{"formula": "FrCeSe2", "sg": "R-3m", "xc": "r2SCAN+rVV10 shifted to the HSE06 gap", "refractive index perpendicular to the c axis at 589 nm": 2.18, "c-axis refractive index at 589 nm": 2.11}
{"formula": "KUBS4", "sg": "P21/m", "xc": "r2SCAN", "U spin moment magnitude (with SOC) [Bohr magnetons]": 1.82, "total ms (with SOC) [μB per formula unit]": 1.91}
{"formula": "Ca4Sb2S", "sg": "I4/mmm", "xc": "r2SCAN+rVV10", "density of states effective mass for electrons [m_e]": 0.41, "NC (300 K) [cm^-3]": 6.6e+18, "splitting between the lowest and second-lowest conduction bands [eV]": 0.08, "hole effective mass [m_e]": 0.43, "mh* (DOS) [m_e]": 0.52, "effective density of states in the valence band at room temperature [cm^-3]": 9.4e+18}
{"formula": "Zr4NiIr", "sg": "I422", "xc": "r2SCAN", "remark": "metallic, and in good metals electrons carry most of the heat", "ratio of bulk modulus to shear modulus": 5.11, "P-wave velocity VP [km/s]": 4.35, "shear wave velocity [km/s]": 1.71, "average acoustic velocity [km/s]": 1.94, "Debye characteristic temperature [K]": 216, "minimum lattice thermal conductivity [W/mK]": 0.60}
{"formula": "cubic perovskite BaGeO3", "xc": "r2SCAN", "C11 [GPa]": 276, "C12 [GPa]": 117, "C44 [GPa]": 164}
{"formula": "Tl2AgMoCl6", "sg": "R-3m", "xc": "r2SCAN+U+rVV10", "mean Bader atomic volume of thallium [Å^3]": 33.1, "mean Bader atomic volume of silver [Å^3]": 18.0, "mean Bader atomic volume of molybdenum [Å^3]": 13.6, "mean Bader atomic volume of chlorine [Å^3]": 28.2}
{"formula": "La2Y", "sg": "Pnma", "xc": "r2SCAN", "mean atomic volume [Å3/atom]": 37.1}
{"formula": "BaSr2Ag6", "sg": "P6/mmm", "xc": "r2SCAN", "formation enthalpy [eV per atom]": -0.27}